Within LAK on r²SCAN geometries, an O atom (bonded to 2 Ga and 1 Zn; 3.08 Å from the defect) at interstitial H (charge -1; as a hydroxyl; nearest metals Zn at 2.3 Å, Zn at 2.4 Å, Ga at 2.7 Å, Zn at 2.9 Å and Ga at 3.0 Å) in amorphous phase of In-Ga-Zn-O with 2:1:3 cation stoichiometry (remark: such values missed their lab check; a learned potential made the glass; it may ionize in a larger cell; metals trap two of the electrons, and in HSE06 such forms are almost never as stable as charge +1) is found to have an electric quadrupole coupling constant C_Q of the O-17 nucleus of 5.05 MHz.